Simulation summary

diffusion of Ti along the Σ11 (332)[1-10] symmetric tilt GB in fcc Al
functional: DFT (r2SCAN)
remark: this method missed its lab check
Ti–V pair migration energy along [1-10] (Al sites): 1.18 eV
Ti–V pair migration energy along [11-3] (Al sites): 1.60 eV
titanium interstitial or interstitialcy migration barrier in the [11-3] direction: 1.76 eV